Computed values

According to r2SCAN meta-GGA, CeYPdSe3 (cerium yttrium palladium selenide) [Cmcm, #63] has an average net Bader charge per Ce atom of 1.77 e, an average net Bader charge per Y atom of 1.91 e, an average net Bader charge per Pd atom of -0.30 e and an average net Bader charge per Se atom of -1.13 e.